Computed values

With DFT (PBEsol), we obtain for a neutral Cs-site vacancy (V_{Cs}) in Cs2SbCl6 (#141) (cell size N_atoms = 36) an average outward breathing displacement of the defect's nearest neighbours of 0.066 angstrom and a displacement d_max of the most displaced host atom of 0.111 angstrom.